First-principles data

| Compound | Space group | System | Method | Remark | Result |
|---|---|---|---|---|---|
| Cd4FeOSe4 (1 0 0) surface | I-4 | 18.1 Å thin film | r2SCAN+rVV10 | - | net spin moment 0.40 μB/atom |
| TaNbVW | F-43m | - | r²SCAN | - | cell volume per atom 16.3 Å^3/atom |
| LaAuCu2 | R3m | - | r²SCAN | - | density of electronic states g(E) within roughly 0.2 eV on either side of the Fermi level 0.605 states/eV per atom; ⟨v_F⟩ 4.626 10⁵ m/s |
| In4P3As | P3m1 | - | r²SCAN | - | electron effective mass m* 0.06 m_0 |
| ZrWSi | Fmmm | - | PET-MAD-S 1.6 (machine-learned potential) | - | cell volume per atom 17.2 Å^3/atom |
| IrCuAl6 | P4/mmm | manganese substituting for copper, substitution level 1/4 | PBEsol | doubtful | cell spin magnetic moment 0.752 μB |
| barium cobaltate (BaCoO3) | Cmcm | (1 0 0) facet, 8.5 Å thin film | HSE06 | - | ionisation energy 6.18 eV |
| CuBiSF2 (1 1 0) surface | Cmcm | 11.0 Å thin film | HSE06 | - | specific surface energy 0.17 J/m^2 |